1. K3I2Br [No. 164], (10-11) surface: DFT (r2SCAN) surface energy 0.19 J/m²
2. Mg3Ir2P2 [No. 12], (2 0 -1) surface: DFT (r2SCAN) surface energy 0.63 J/m²